Computed values

Formula; Space group; System; Method; Result
Nb2Mo(1 0 0) surface; I4/mmm; 8.0 Å thick film; SevenNet-0 (machine-learned potential); γ_surf 2.80 J/m^2
CuAl2AsSe2; I-4m2; (100) surface, 7.9 Å film; HSE; ionization energy 4.98 eV